First-principles data

When S_C–N_i in 4H-SiC (4H polytype, charge 0, spin 1/2, on the hexagonal site of C, about C1 symmetry, nucleus: Si with 4 C at 1.88 to 1.89 Å and 1 Si at 2.63 Å, 2.63 Å from the atom with the most spin) is calculated with DD-PBE0 on HSE06 geometries (remark: this charge is never the stable one), the net unpaired spin inside the atomic Voronoi polyhedron is 0.058 electrons.
When Be on C's site in C (space group Fd-3m) (charge +1, spin 3/2, about Td symmetry, nucleus: C with 4 C at 1.53 to 1.54 Å, 5.05 Å from the atom with the most spin, mean of 12 alike) is calculated with r²SCAN on HSE06 geometries, the net unpaired spin inside the atomic Voronoi polyhedron is 0.010 electrons.
We ran r²SCAN on HSE06 geometries on W_Hf–Zr_Hf in m-HfO2 (charge +1, spin 1/2, about C1 symmetry, nucleus: W with 7 O at 1.91 to 2.21 Å, part of the defect and with the most spin) and found that its net unpaired spin inside the atomic Voronoi polyhedron is 0.746 electrons.
When the Ti_i defect in diamond cubic Si (space group No. 227) (charge 0, spin 1, about C3v symmetry, nucleus: Si with 4 Si at 2.35 to 2.36 Å, 4.52 Å from the atom with the most spin, mean of 3 alike) is calculated with HSE06 hybrid DFT (remark: the ground state is unsure), the net unpaired spin inside the atomic Voronoi polyhedron is 0.002 electrons, the local s-channel spin population (PAW-sphere projection) is -0.002 electrons, the p contribution to the site's PAW-sphere spin magnetisation is -0.003 electrons and the d-orbital spin population in the atom's PAW sphere is 0.002 electrons.
When P on Ge's site next to Y on Ge's site in α-quartz GeO2 (space group P3121) (charge +1, spin 1/2, about C1 symmetry, nucleus: Y with 6 O at 2.04 to 3.00 Å, part of the defect, 2.48 Å from the atom with the most spin) is calculated with PBEsol on HSE06 geometries (remark: a lower, rearranged state exists), the net unpaired spin inside the atomic Voronoi polyhedron is -0.009 electrons.
When Hf_Si–Zr_Si in α-quartz SiO2 (charge +1, spin 1/2, about C1 symmetry, nucleus: Si with 4 O at 1.60 to 1.62 Å, 3.28 Å from the atom with the most spin) is calculated with DD-PBE0 on HSE06 geometries, the net unpaired spin inside the atomic Voronoi polyhedron is 0.000 electrons.
When Os on Sn's site in rutile SnO2 (space group P42/mnm) (charge +3, spin 1/2, about D2h symmetry, nucleus: Sn with 6 O at 2.05 to 2.12 Å, 5.87 Å from the atom with the most spin, mean of 4 alike) is calculated with HSE06 hybrid DFT, the net unpaired spin inside the atomic Voronoi polyhedron is 0.001 electrons and the d-orbital spin population in the atom's PAW sphere is 0.001 electrons.
When Mg on Al's site next to Ti on Al's site in wurtzite AlN (space group P63mc) (charge +1, spin 1/2, about Cs symmetry, nucleus: Ti with 4 N at 1.88 to 1.93 Å, part of the defect, 4.99 Å from the atom with the most spin) is calculated with DD-PBE0 on HSE06 geometries, the net unpaired spin inside the atomic Voronoi polyhedron is 0.002 electrons.
When B_Si–Y_Hf in tetragonal HfSiO4 (space group No. 141) (charge -1, spin 1/2, about Cs symmetry, nucleus: O with 1 B at 1.49 Å and 2 Hf at 2.21 to 2.45 Å, 2.04 Å from the atom with the most spin) is calculated with r²SCAN on HSE06 geometries, the net unpaired spin inside the atomic Voronoi polyhedron is 0.464 electrons.
When C_O–Ti_Zr in baddeleyite (ZrO2) (charge +1, spin 1/2, on the O site with 3 Zr at a mean 2.09 Å, about C1 symmetry, nucleus: Zr with 7 O at 2.03 to 2.38 Å, 3.16 Å from the atom with the most spin) is calculated with r²SCAN on HSE06 geometries (remark: this charge is never the stable one), the net unpaired spin inside the atomic Voronoi polyhedron is 0.020 electrons.
When the In_P defect in cubic InP (space group No. 216) (charge +2, spin 1, about C3v symmetry, nucleus: P with 4 In at 2.52 to 2.57 Å, 4.3 Å from the atom with the most spin, mean of 6 alike) is calculated with r²SCAN on HSE06 geometries (remark: the ground state is unsure), the net unpaired spin inside the atomic Voronoi polyhedron is 0.064 electrons.
When F_O–N_O in alpha-Al2O3 (charge +1, spin 1/2, about C1 symmetry, nucleus: F with 3 Al at 1.89 to 2.16 Å, part of the defect, 2.66 Å from the atom with the most spin) is calculated with PBEsol on HSE06 geometries, the net unpaired spin inside the atomic Voronoi polyhedron is -0.001 electrons.
We ran r²SCAN on HSE06 geometries on the Mn_Si defect in zinc-blende Si0.5Ge0.5 (an ordered alloy, charge 0, spin 3/2, about C3v symmetry, nucleus: Ge with 3 Si at 2.38 Å and 1 Mn at 2.45 Å, 2.45 Å from the atom with the most spin) (remark: may be spin-contaminated; sensitive to the k-mesh) and found that its net unpaired spin inside the atomic Voronoi polyhedron is 0.014 electrons.
We ran PBEsol on HSE06 geometries on In_Ge–S_Ge in diamond-cubic Ge (at the measured lattice, charge 0, spin 1/2, about C3v symmetry, nucleus: Ge with 4 Ge at 2.45 to 2.46 Å, 9.8 Å from the atom with the most spin, mean of 3 alike) (remark: the cell is far too small for this state; sensitive to the k-mesh) and found that its net unpaired spin inside the atomic Voronoi polyhedron is 0.005 electrons.
When the Au_Ga defect in 3C-GaP (charge +1, spin 3/2, about Td symmetry, nucleus: Ga with 4 P at 2.35 to 2.37 Å, 3.85 Å from the atom with the most spin, mean of 12 alike) is calculated with PBEsol on HSE06 geometries (remark: the ground state is unsure; a mean over unlike nuclei or directions; not a gapped ground state in this method), the net unpaired spin inside the atomic Voronoi polyhedron is 0.018 electrons.
We ran PBEsol on HSE06 geometries on F_N–P_N in wurtzite GaN (space group No. 186) (charge +1, spin 1/2, about C1 symmetry, nucleus: F with 3 Ga at 1.99 to 2.29 Å, part of the defect, 2.53 Å from the atom with the most spin) (remark: this charge is never the stable one) and found that its net unpaired spin inside the atomic Voronoi polyhedron is 0.104 electrons.
We ran PBEsol on HSE06 geometries on W_Hf–O_i in ordered Hf0.5Zr0.5O2 (space group No. 7) (polar orthorhombic phase, Hf and Zr in alternate (001) planes, charge +1, spin 1/2, about C1 symmetry, nucleus: Zr with 8 O at 2.13 to 2.46 Å, 4.4 Å from the atom with the most spin) (remark: this charge is never the stable one) and found that its net unpaired spin inside the atomic Voronoi polyhedron is 0.016 electrons.
When Ni on Ti's site in anatase TiO2 (space group I41/amd) (charge +1, spin 1/2, about Cs symmetry, nucleus: Ti with 6 O at 1.81 to 2.17 Å, 2.17 Å from the atom with the most spin) is calculated with HSE06 hybrid DFT (remark: a lower, rearranged state exists), the net unpaired spin inside the atomic Voronoi polyhedron is -0.015 electrons, the local s-channel spin population (PAW-sphere projection) is -0.001 electrons, the p contribution to the site's PAW-sphere spin magnetisation is -0.002 electrons and the d-orbital spin population in the atom's PAW sphere is -0.014 electrons.
When Ca on Y's site next to N on O's site in cubic Y2O3 (space group Ia-3) (charge -1, spin 1/2, on the Y site with 6 O at a mean 2.28 Å, about C1 symmetry, nucleus: Y with 1 N at 2.27 Å and 5 O at 2.27 to 2.33 Å, 2.27 Å from the atom with the most spin) is calculated with HSE06 hybrid DFT, the net unpaired spin inside the atomic Voronoi polyhedron is -0.005 electrons, the local s-channel spin population (PAW-sphere projection) is -0.002 electrons, the p contribution to the site's PAW-sphere spin magnetisation is -0.005 electrons, the d-orbital spin population in the atom's PAW sphere is -0.006 electrons and the f-electron spin density integrated over the atomic PAW sphere is 0.003 electrons.
When Ga on As's site next to S on As's site in zinc-blende GaAs (space group F-43m) (charge +1, spin 1, about Cs symmetry, nucleus: Ga with 1 Ga at 2.39 Å, 2 As at 2.47 Å and 1 S at 2.50 Å, 2.39 Å from the atom with the most spin) is calculated with HSE06 hybrid DFT (remark: the ground state is unsure), the net unpaired spin inside the atomic Voronoi polyhedron is 0.010 electrons, the local s-channel spin population (PAW-sphere projection) is -0.010 electrons, the p contribution to the site's PAW-sphere spin magnetisation is -0.002 electrons and the d-orbital spin population in the atom's PAW sphere is 0.010 electrons.